DFT results

Formula	Symmetry	System	Method	Computed Eg [eV]	experiment
GeSiO4	No. 5	-	hybrid DFT (HSE06)	6.20	-
BaSrZrTiO6	No. 85	-	LAK	3.12	-
ZrV	No. 65	-	DFT (LDA)	0.00	-
CsHSO4	P21/c	-0.5% biaxial strain in the (100) plane	DFT-PBE	5.41	-
Ga2S2Te	I41md	-	PBE0@PBE	3.59	-
CaF2-type cobalt disilicide	-	at 4.5 GPa	LAK	0.00	-
wurtzite AlN	P63mc	-	PBE0	6.28	band gap 6.2 eV (adamantine, 300 K)
hexagonal tungsten carbide	-	-1% biaxial strain in the (0001) plane	DFT-PBEsol	0.00	unstrained WC (P-6m2): band gap 0 eV (a metal, no gap)